Computed values

r2SCAN+rVV10 predicts that one H2 molecule on free-standing graphene with a divacancy (remark: r2SCAN+rVV10 missed its lab check on the few such cases measured; bonds of the sheet break open; one such state, which may not be the lowest) has an energy relative to the free gas (dissociated and chemisorbed) of -2.47 eV.
r2SCAN+rVV10 predicts that the complex of one H₂S molecule with a free-standing hexagonal BN monolayer whose pore (one missing six-atom ring) is lined by 6 H atoms, one per rim atom (remark: r2SCAN+rVV10 missed its lab check on the few such cases measured) has an energy relative to the free gas (at the transition state for passing through) of 2.06 eV, an adsorption energy (in its physisorption well, negative if bound) of -0.219 eV and a barrier to pass through the sheet from its physisorption well of 2.28 eV.